Computed values

CuSnPTe [#160]
functional: GGA-PBEsol
bulk modulus: 63 GPa

BaCaSe2O6 [#148]
functional: GGA-PBEsol
elastic constant C13: 36.99 GPa
elastic constant C33: 55.28 GPa
elastic constant C44: 19.82 GPa
Poisson's ratio (Hill average): 0.309
longitudinal speed of sound in a polycrystal: 4.443 km/s
transverse speed of sound in a polycrystal: 2.335 km/s

Li2MgCl4 [Cmmm]
functional: SCAN+rVV10
formation energy: -2.18 eV/atom

W3MoN4 [Pm]
functional: r²SCAN
remark: doubtful
electron-phonon coupling constant λ: 1.557
electrons' mean free path at 300 K: 1.460 nm

YScGe2 [#6]
functional: vdW-DF2
density of states within about 0.4 eV of the Fermi level: 0.608 states/eV per atom
energy of mixing from ScGe and YGe in the Cmcm structure: 27.39 meV/atom

Sc5InGaN7 [R3m]
functional: GGA-PBEsol
hole mass (harmonic mean over directions): 0.593 m_e
shear modulus (Hill average): 124.0 GPa
Young's modulus (Hill average): 310.8 GPa
elastic constant C11: 408.4 GPa
elastic constant C12: 125.7 GPa

InGa2SbN4 [#160]
functional: LDA
volume: 13.7 Å³/atom

Co6Zn3Si2Ge [Cmmm], -1% biaxial strain in the (001) plane
functional: r²SCAN
remark: without LO-TO splitting
highest zone-center phonon frequency: 385 cm-1

Ti3Sn [#139]
functional: PBEsol+DMFT
largest lasting moment of a d shell in the paramagnet: 0.363 μB
largest instantaneous moment of a d shell: 1.697 μB
mass enhancement of the quasiparticles: 1.313

Cu2SiO4 [#122], -0.8% isotropic strain within the (001) plane
functional: GGA-PBEsol
density of states within about 0.4 eV of the Fermi level: 0.762 states/eV per atom
spin polarisation near the Fermi level: -34.83 %
largest spin moment on one atom: 0.531 μB
energy relative to the unstrained cell: 0.090 meV/atom
mean in-plane stress, positive in tension: -0.117 GPa

BaCoS2O8 [#12]
functional: r²SCAN
remark: without LO-TO splitting
highest zone-center phonon frequency: 1212 cm-1

Ag2SrCdCl6 [#146]
functional: GGA-PBEsol
elastic constant C33: 49.96 GPa
elastic constant C44: 8.76 GPa
Poisson's ratio (Hill average): 0.413
longitudinal speed of sound in a polycrystal: 3.546 km/s
transverse speed of sound in a polycrystal: 1.365 km/s
elastic Debye temperature: 157.7 K

Ga2AlP2As [#44]
functional: GGA-PBEsol
remark: doubtful
mean electron effective mass: 0.35 m_e

GaSb
functional: AFQMC
volume: 28.1 Å³/atom

NbNi2Cu [#123], lattice parameters set to NbIr2Cu values
functional: TPSS
net magnetic moment: 0.45 μB/atom

Mn5Fe [P-62m]
functional: HSE06
bulk modulus: 343 GPa